Ti5Si (R32), external pressure of 5 GPa | PBEsol+DMFT | largest long-lived d-shell local moment in the paramagnetic state: 0.163 Bohr magnetons | largest instantaneous d-electron local moment: 1.664 Bohr magnetons | quasiparticle mass enhancement factor m*/mb: 1.190
CrSe (Cmcm) | PBEsol+DMFT | largest long-lived d-shell local moment in the paramagnetic state: 4.005 Bohr magnetons | largest instantaneous d-electron local moment: 4.135 Bohr magnetons
hexagonal close-packed Ru, -1.5% uniaxial deformation along [11-20] | PBEsol+DMFT | largest long-lived d-shell local moment in the paramagnetic state: 0.090 Bohr magnetons | largest instantaneous d-electron local moment: 1.582 Bohr magnetons | quasiparticle mass enhancement factor m*/mb: 1.183
MgMn3SSe3 (P3m1) | PBEsol+DMFT | largest long-lived d-shell local moment in the paramagnetic state: 4.799 Bohr magnetons | largest instantaneous d-electron local moment: 4.820 Bohr magnetons